crystal  case  functional  remark  energy relative to AbC AccA stacking [meV per unit cell]  vdW gap d_vdW (atomic plane to atomic plane) [Å]
antiparallel bilayer of GaSe-type InS on SnSe2 midway between AbC AccA and AbC BaaB stacking  site order bottom to top, uppercase = anion, coherently strained layers  rev-vdW-DF2  not checked against measurements; sensitive to the choice of valence shells  18.40  3.125